Calculated properties

crystal  symmetry  system  theory  remark  Seebeck coefficient at 300 K and a carrier concentration of 1e+18 cm⁻³ [uV/K]  Seebeck coefficient at 300 K and a carrier concentration of 1e+19 cm⁻³ [uV/K]  Seebeck coefficient at 300 K and a carrier concentration of 1e+20 cm⁻³ [uV/K]  Seebeck coefficient at 300 K and a carrier concentration of 1e+21 cm⁻³ [uV/K]
Sr2Ca3Sb4  P21/c  electrons  r2SCAN with spin–orbit coupling  The undoped crystal's own electrons and holes change the coefficient by 10 μV/K or more up to 10¹⁸ per cm³ at 300 K, up to 10²⁰ at 600 K and up to 10²⁰ at 900 K, and the second set's often at heavier doping and lower temperature too. Those values hang on the gap, and on giving electrons and holes the same relaxation time. r2SCAN usually makes a gap too narrow. HSE06 gives these bands a gap of 0.52 eV  -513  -491  -295  -95